First-principles data

β-Si3N4(0001) with 6.0 NH2/nm² and 6.0 NH/nm², band of the twist of NH2 bonded to Hf and Si (the highest in wavenumber of 3 such; one mode per cell) at the reacting site after the step N-H* + HfBr4 → N-HfBr3* + HBr, slab model with a cell area of 1.5 nm²; r²SCAN+rVV10 (remark: the product may have lower forms); share of the named motion in the band: 70 %
amorphous SiO2 with a surface OH density of 4.1 nm⁻², band of the N-C stretch of CH3 bonded to N (mixed with the C-C stretch of CH3 bonded to C; 2 modes per cell) at the reacting site after the step O-H* + O-Hf(NEtMe)3* → (O)2Hf(NEtMe)2* + HNEtMe (earlier: Hf(NEtMe)4 binds at O-H and loses NEtMe as HNEtMe), slab model with a cell area of 1.5 nm²; r²SCAN+rVV10 (remark: one small patch, and a learned potential made the glass; the product may have lower forms); share of the named motion in the band: 33 %
bare Ir(111), band of the skeletal bend at N bonded to two C and two Ir (mixed with the skeletal bend at Ir bonded to 9 Ir and N; antisymmetric Ir-N stretch of N bonded to two C and two Ir; the 2nd highest in wavenumber of 3 such; one mode per cell) at the reacting site after the step Ti(NMe2)4 → Ti(NMe2)3* + NMe2*, 1.0 nm² cell; r²SCAN+rVV10 (remark: the product may have lower forms); share of the named motion in the band: 52 %
otherwise H-terminated Si(110), band of the rock of SiH3 bonded to Si (mixed with the motion of the slab's own bonds; 2 modes per cell) at the reacting site after the step SiH3CH3(g) → SiH3* + CH3* (at two bonded surface atoms (bare Si and bare Si)), slab model with a cell area of 1.3 nm²; r²SCAN+rVV10 (remark: the product may have lower forms); share of the named motion in the band: 79 %